The Li$_{\mathrm{Cu}}$ defect (site 2 of 2) in Cu$_3$AsSe$_4$ (I$\bar{4}$2m) (1-in-12 replacement) was studied in PET-OMAD-S (machine-learned potential), where its substitutional energy equals -1.37 eV. Within PET-OMat-S (machine-learned potential), the In$_{\mathrm{Cd}}$ defect (next to 1 S and 3 Se) in Cd$_5$MgS$_2$Se$_4$ (R3) (1-in-10 replacement) is found to have a substitutional energy of 0.65 eV. The Cd$_{\mathrm{Ga}}$ defect in TlSe-type GaInTe$_2$ (I4/mcm) (1-in-8 replacement) was studied in HSE06 (remark: doubtful: it includes the strain energy of another functional's geometry), where its substitutional energy equals 0.33 eV. Within LDA, the Zn$_{\mathrm{Si}}$ defect (site 2 of 2) in moganite (silicon(IV) oxide) (C2/c) (1-in-18 replacement) (remark: doubtful: it includes the strain energy of another functional's geometry) is found to have a substitutional energy of 9.72 eV.